formula; space group; method; result
monoclinic ordered BeI1.5Cl0.5; Cm, monoclinic; HSE06; "computed direct band gap 5.44 eV; computed fundamental gap including spin–orbit effects 5.02 eV; computed direct gap E_g,dir with spin-orbit coupling included 5.19 eV"
hexagonal Ga3 Ir1 La3 Pt2; P-62m, hexagonal; r2SCAN; "Fermi-level DOS projected onto La 5d orbitals (per eV per La atom) 0.56; Fermi-level DOS projected onto La 4f orbitals (per eV per La atom) 0.097; Fermi-level DOS projected onto Ir 5d orbitals (per eV per Ir atom) 0.34; Fermi-level DOS projected onto Pt 5d orbitals (per eV per Pt atom) 0.13; Fermi-level DOS projected onto Ga 4s orbitals (per eV per Ga atom) 0.032; Fermi-level DOS projected onto Ga 4p orbitals (per eV per Ga atom) 0.48"
orthorhombic Cs1 Li1 S3 Ti1; Cmcm, orthorhombic; HSE06; computed band gap 2.1 eV
rhombohedral C1 O1 Zr2; R-3m, rhombohedral; r2SCAN; "distance between the nearest zirconium and carbon atoms 2.27 angstrom; distance between the nearest zirconium and oxygen atoms 2.40 angstrom"
tetragonal Al5 Cs3 Ga4; I-4m2, tetragonal; r2SCAN; "main component V_zz of the EFG tensor at Ga 9.72 ×10²¹ V/m²; electric field gradient asymmetry η at the gallium nucleus 0.45; modulus of the gallium nuclear quadrupole coupling e²Qq/h 40.2 MHz; highest pure quadrupole resonance frequency of gallium 20.8 MHz"
C7H7N13O7; P-1; r2SCAN+rVV10; "density of states effective mass for electrons 13 m0; 300 K effective density of conduction-band states N_C 1.1e+21 cm⁻³; gap to the next-higher conduction band 0.00 eV; effective mass of a hole (m*_h) 3.6 m0; hole density-of-states effective mass 7.2 m0; effective valence band density of states (300 K) 4.8e+20 cm⁻³"
rhombohedral Cu4 S16 Zr7; R3m, rhombohedral; HSE06; computed band gap 1.1 eV
tetragonal Ag1 Mn1 O1 Te1; P4/nmm, tetragonal; r2SCAN; "reflectance at 450 nm 29 %; reflectance at 550 nm 19 %; reflectance at 633 nm 15 %; reflectance at 650 nm 22 %"
Ca3Mg11; Immm; r2SCAN; ΔH_f 0.0 eV atom⁻¹
Ca4Ga2Sn5; P2/m; r2SCAN; "Im ε_inter at ħω = 0.5 eV 49; Im ε_inter at ħω = 0.75 eV 34; Im ε_inter at ħω = 1 eV 25; Im ε_inter at ħω = 1.25 eV 24; Im ε_inter at ħω = 1.5 eV 21; Im ε_inter at ħω = 2 eV 21"
monoclinic Ge1 P1 Sc4 Te2; P2/m, monoclinic; r2SCAN; "Fermi-level DOS projected onto Sc 3d orbitals (per eV per Sc atom) 0.57; Fermi-level DOS projected onto Ge 4s orbitals (per eV per Ge atom) 0.002; Fermi-level DOS projected onto Ge 4p orbitals (per eV per Ge atom) 0.067; Fermi-level DOS projected onto P 3p orbitals (per eV per P atom) 0.036; Fermi-level DOS projected onto Te 5s orbitals (per eV per Te atom) 0.002; Fermi-level DOS projected onto Te 5p orbitals (per eV per Te atom) 0.060"
rhombohedral Ag1 Mg4; R-3m, rhombohedral; r2SCAN; "distance between the nearest magnesium and silver atoms 2.89 angstrom; shortest Mg–Mg bond length 3.13 angstrom"